Calculated properties

With DFT-PBE, we obtain for GaAl (space group R-3m) (remark: doubtful) a total-energy difference E − E_Aem2 of -26.2 meV atom⁻¹.

Calculations on defect stannite ZnIn2Se4 (space group I-42m) with TPSS (remark: doubtful: it includes the strain energy of another functional's geometry) yield a total-energy difference E − E_Aem2 of -9.220 meV atom⁻¹.